We ran r²SCAN+rVV10 on C22H10Cl6 [P-1, No. 2] and found that its mean Bader basin volume (C) is 9.9 Å³, its mean Bader basin volume (H) is 6.8 Å³ and its mean Bader basin volume (Cl) is 28.3 Å³.